formula, space group, functional, DOS within ~0.4 eV of E_F [states/eV per atom]
V3Mo8, C2/m, HSE06, 0.437